{"compound": "α-cristobalite SiO2(101) surface with 4.9 NH2 groups per nm²", "system": "etch step (*O)3Si(NH2) + H2O(g) → (*O)3Si(OH) + NH3(g) (H2O replacing NH2), in-plane cell area of 1.63 nm²", "method": "transition-state theory on HSE06-D3(BJ)//r2SCAN+rVV10 with a CCSD(T) cluster correction", "remark": "r2SCAN+rVV10 missed its lab check on barriers; the surface is metastable, as it has a lower form", "log10 of the rate of crossing the barrier in s⁻¹ (from the gas at 1 Torr, per free site, 25 °C)": -16.9, "log10 of the rate of crossing the barrier in s⁻¹ (from the gas at 1 Torr, per free site, 250 °C)": -9.0, "log10 of the rate of crossing the barrier in s⁻¹ (from the gas at 1 Torr, per free site, 600 °C)": -4.6, "log10 of the rate constant of crossing the barrier in s⁻¹ (from the adsorbed state, 25 °C)": -14.1, "log10 of the rate constant of crossing the barrier in s⁻¹ (from the adsorbed state, 250 °C)": -3.1, "log10 of the rate constant of crossing the barrier in s⁻¹ (from the adsorbed state, 600 °C)": 2.8}
{"compound": "wurtzite AlN", "space_group": "P63mc, no. 186", "system": "(Sc_Al–N_i) defect complex, charge -3, Cs symmetry, local vibrational mode: the 2nd highest of 3, mostly of atoms other than the defect's N", "method": "r2SCAN meta-GGA", "share of the mode's kinetic energy (on an N 2.32 Å from the defect's N)": 0.72, "share of the mode's kinetic energy (on a nearby Al)": 0.13, "share of the mode's kinetic energy (on the defect's N)": 0.08, "share of the mode's kinetic energy (on an N 2.33 Å from the defect's N)": 0.04}
{"compound": "a-InGaZnO4 surface with an areal OH density of 6.9 × 10¹⁴ cm⁻²", "system": "reaction O-SiMe2(NMe2)* + H2O → O-SiMe2(OH)* + HNMe2 (co-reactant's ligand exchange; following O-H* + SiMe2(NMe2)2 → O-SiMe2(NMe2)* + HNMe2; the grafted Si is bonded to one O of the surface), simulation cell of area 1.16 nm²", "method": "r2SCAN+rVV10", "remark": "one patch of a glass that a learned potential made", "highest occupied level of the slab (before the step, relative to vacuum) [eV]": -5.50, "lowest unoccupied level of the slab (before the step, relative to vacuum) [eV]": -3.66, "highest occupied level of the slab (after the step, with any gaseous product gone, relative to vacuum) [eV]": -6.00, "lowest unoccupied level of the slab (after the step, with any gaseous product gone, relative to vacuum) [eV]": -4.20}
{"compound": "monoclinic ZrO2", "system": "point defect Ti_Zr, spin state with total moment 1 μB for defect charge +1 and 0 μB for defect charge 0", "method": "HISS", "remark": "the same atoms are lower as another defect; the host also self-traps holes; from an extrapolated curve; such barriers missed their lab check, and real ones can be far lower", "classical capture barrier from the configuration-coordinate curves (hole capture at charge 0) [eV]": 0.05, "Marcus capture barrier (hole capture at charge 0) [eV]": 0.05}
{"compound": "isolated Ti(ads) at step B (triangular microfacet) of Rh(111)", "method": "r2SCAN+rVV10", "remark": "this method missed its lab check on metal adatoms; the slab's magnetism may be an artefact", "adsorption energy at the step's foot, from the free atom (negative if bound) [eV]": -6.806}
{"compound": "non-crystalline In–Ga–Zn oxide with [In]:[Ga]:[Zn] = 3:1:1", "system": "O atom (neighbours Ga at 1.81 Å (which has 4 O), Zn at 1.99 Å (4 O), In at 2.17 Å (5 O); 2.47 Å from the defect) at an O vacancy (charge +2; the missing O was bonded to 2 In, 1 Ga and 1 Zn; nearest metals Zn at 2.3 Å, In at 2.5 Å, In at 2.7 Å, Ga at 2.9 Å and In at 3.1 Å)", "method": "HSE06 on r2SCAN geometries", "remark": "such values missed their lab check; a learned potential made the glass", "quadrupole coupling C_Q of ¹⁷O [MHz]": -4.19, "field-gradient asymmetry η": 0.75}
{"compound": "bare (010)-oriented β-Ga2O3 surface", "system": "C atom (in C4H12N2Si; bonded to 3 H and N; C-N 1.49 Å; one of 3 alike) of reacted SiH(NMe2)3 (split into C4H12N2Si (on Ga and O), H (on Ga) and C2H6N (on Ga)), adsorbate coverage of 0.73 per nm²", "method": "PBEsol ΔSCF on r2SCAN+rVV10 geometries", "remark": "its lab check passed, but had no case like this; the surface is metastable, as it has a lower form; other products may be lower", "core-level C 1s binding energy (from the vacuum level of the adsorbate-free surface, calibrated to one measured line) [eV]": 291.37}
{"compound": "fluorinated monoclinic HfO2(-111) surface with 18.3 F atoms per nm²", "system": "one impact of a neutral 25 eV Xe atom, incident along the surface normal, aim point 0.1 Å from the topmost Hf, trajectory 0.54 Å from F (1.8 Å above the top) and 0.10 Å from a top Hf, T = 0 K, depth measured down from the topmost host atom (negative above)", "method": "r2SCAN molecular dynamics", "remark": "the total energy wasn't well conserved; one trajectory, not a mean", "kinetic energy of the projectile (at 77.2 fs) [eV]": 2.51, "kinetic energy of the projectile (at 104.1 fs) [eV]": 0.49, "kinetic energy of the projectile (at 144.9 fs) [eV]": 0.67, "kinetic energy of the projectile (at 186.9 fs) [eV]": 1.12, "kinetic energy of the projectile (at 228 fs) [eV]": 1.27, "kinetic energy of the projectile (at 270 fs) [eV]": 1.34}
{"compound": "uncovered Cu(111) surface", "system": "reaction AlMe2* → AlMe* + Me* (further dissociation; following AlMe3 → AlMe2* + Me*; the grafted Al is bonded to three Cu of the surface), surface supercell of 0.88 nm²", "method": "r2SCAN+rVV10", "remark": "not checked against measurements", "reaction energy [eV]": 0.17}
{"compound": "the reaction SiH3CH3* → CH3* + SiH3* on Si-terminated NiSi2(111) precovered with 1.7 PF3 per nm²", "system": "1.15 nm² cell", "method": "harmonic transition-state theory on RPBE//rev-vdW-DF2", "remark": "the reactant is unbound in this method, so this means little", "log10 of the forward rate constant in s⁻¹ (200 °C)": -8.5, "log10 of the forward rate constant in s⁻¹ (300 °C)": -5.1, "log10 of the forward rate constant in s⁻¹ (400 °C)": -2.7}
{"compound": "reaction Al(CH3)(Cp)* → Al(Cp)* + CH3* on Al/Cu-terminated θ-CuAl2(101)", "method": "RPBE//rev-vdW-DF2", "activation barrier from the adsorbed reactant [eV]": 0.50}
{"compound": "Ru(0001) (clean)", "system": "band of the skeletal bend at N bonded to two C and two Ru (mixed with the rock of CH3 bonded to N; symmetric Ru-N stretch of N bonded to two C and two Ru; the highest in wavenumber of 3 such; one mode per cell) at the reacting site before the step NMe2* → MeN=CH2* + H* (earlier: NMe2 is adsorbed alone), simulation cell of 1.0 nm²", "method": "r2SCAN+rVV10", "share of the named motion in the band [%]": 50}
{"compound": "reactant complex (RC) of the protolysis Al(CH3O)F2(g) + CH3OH(g) → Al(CH3O)2F(g) + HF(g)", "system": "spin-zero state", "method": "ωB97M-V//ωB97X-D3(BJ)", "remark": "not checked against measurements", "enthalpy at 298 K relative to the separated reactants [kJ/mol]": -126.0}
{"compound": "MoBr2* dissociation to MoBr* and Br* on Mo/Si-terminated t-MoSi2(110)", "method": "harmonic transition-state theory on rev-vdW-DF2", "remark": "this method missed its lab check on barriers", "log10 of the forward rate constant in s⁻¹ (200 °C)": 1.5, "log10 of the forward rate constant in s⁻¹ (300 °C)": 3.5, "log10 of the forward rate constant in s⁻¹ (400 °C)": 4.9, "log10 of the backward rate constant in s⁻¹ (300 °C, per site at unit coverages)": 8.4}
{"compound": "o-phase Hf0.5Zr0.5O2(100) on an amorphous SiO2 layer", "system": "O atom (bonded to 2 Zr at 2.11 to 2.41 Å and 2 Hf at 2.16 to 2.27 Å; 2.2 Å from the defect's centre; 5.1 Å into the orthorhombic Hf0.5Zr0.5O2 from the interface) at an O vacancy (charge +2; 5.9 Å into the orthorhombic Hf0.5Zr0.5O2 from the interface) in a stack", "method": "r2SCAN ΔSCF on HSE06 geometries", "remark": "atoms' shifts narrowly missed their lab check; one small model of the interface; the alloy is an ordered stand-in", "core-level O 1s binding-energy shift (relative to the same atom without the defect) [eV]": 0.56}
{"compound": "cubic BAs", "space_group": "F-43m", "system": "Si on As's site next to Si on B's site, charge 0, atom: As with 3 B at 2.06 Å and 1 Si at 2.28 Å, 2.3 Å from the defect", "method": "HSE06 ΔSCF on r2SCAN geometries", "remark": "such values missed their lab check; one k-point can split like atoms by about 0.3 eV", "core-level As 3d binding-energy shift (relative to the perfect crystal) [eV]": 0.13}
{"compound": "adsorbate-free rutile-type SnO2(110)", "system": "reaction Sn* + SiBr4(g) → [1 Si in Sn's place]* + SnBr4(g) at a top Sn atom (originally bonded to 5 O), cell area 1.29 nm²", "method": "RPBE//r2SCAN+rVV10", "remark": "not checked against measurements; sensitive to the slab's thickness", "reaction energy of the conversion [eV]": -1.92}
{"compound": "an extra F atom in amorphous Ti35Al15N50", "system": "mean over cells, most stable site half filled in equilibrium with ideal F2 gas", "method": "r2SCAN meta-GGA", "remark": "not checked against measurements; a cell of the glass isn't fully settled; a most stable site has a host atom moved to another place, and a lower one may have been missed; a learned potential made the glass", "log10 of the gas pressure in bar (25 °C)": -168.5, "log10 of the gas pressure in bar (100 °C)": -132.9, "log10 of the gas pressure in bar (400 °C)": -69.8}
{"compound": "NH2- and NH-containing a-Si3N4 in a rearranged atomic configuration", "system": "recoil ejection of Si(NH2) from the surface, single trajectory, 15.18 eV kick to the whole Si(NH2) group along the outward normal (3 Si-N surface bonds, Si 2.25 Å below the topmost atom), 1.16 nm² cell at 0 K, fragment taken as the kicked atoms with the ligands they carried, less any lost on the way", "method": "r2SCAN molecular dynamics", "remark": "a learned potential made the glass", "force pulling the departing fragment back (at 132.42 fs) [eV/Å]": 3.51, "force pulling the departing fragment back (at 186.79 fs) [eV/Å]": 0.66}
{"compound": "4H-SiC", "space_group": "P63mc, no. 186", "system": "silicon-site vanadium paired with a missing carbon atom, on the hexagonal site of C and the quasi-cubic site of Si, magnetic moment 1 μB at charge +2 and 2 μB at charge +1, metastable configuration at charge +1", "method": "r2SCAN meta-GGA", "mass-weighted displacement ΔQ between the charge states (+2/+1) [amu^½ Å]": 1.06, "largest displacement of an atom between the charge states (+2/+1) [Å]": 0.12}
{"compound": "gas-phase dissociation YEt2(NH2) → YEt2 + NH2", "method": "PBE0-D3(BJ)//ωB97X-D3(BJ)", "remark": "not checked against measurements", "bond dissociation energy at 0 K [eV]": 4.12}
{"compound": "gas-phase reaction Nb(NH2)3Cl2 + NH3 → Nb(NH2)4Cl + HCl", "method": "collision-limit rate theory on CCSD(T)//ωB97X-D3(BJ)", "remark": "the same calculation in ωB97M-V missed its lab check on rates; no saddle was found, and the real rate may be far lower; a second search found a slower path, over a saddle", "log10 of an upper bound on the rate constant in cm³ molecule⁻¹ s⁻¹ (100 °C, high-pressure limit)": -18.9, "log10 of an upper bound on the rate constant in cm³ molecule⁻¹ s⁻¹ (200 °C, high-pressure limit)": -16.9, "log10 of an upper bound on the rate constant in cm³ molecule⁻¹ s⁻¹ (300 °C, high-pressure limit)": -15.7, "log10 of an upper bound on the rate constant in cm³ molecule⁻¹ s⁻¹ (400 °C, high-pressure limit)": -14.7}
{"compound": "diamond-cubic Ge", "space_group": "Fd-3m", "system": "C on Ge's site next to N on Ge's site, at the measured lattice, charge 0, spin 1/2, about C3v symmetry, nucleus: N with 3 Ge at 1.94 to 1.95 Å, part of the defect, 3.61 Å from the atom with the most spin", "method": "r2SCAN on HSE06 geometries", "remark": "in a test radical the isotropic part was over 25% off the all-electron value", "isotropic ¹⁴N hyperfine coupling a [MHz]": 5.09, "axial ¹⁴N hyperfine coupling b (A∥ = a + 2b) [MHz]": 0.34}
{"compound": "N replacing Si near the interface of SiO2 on Si(001)", "system": "8.9 Å from interface 1 into the Si, bonded to 4 Si atoms", "method": "HISS", "remark": "one site in one model; the same calculation in HSE06 missed its lab check", "transition level above valence band of Si (+1/0) [eV]": 0.52, "transition level above valence band of Si (0/-1) [eV]": 1.24}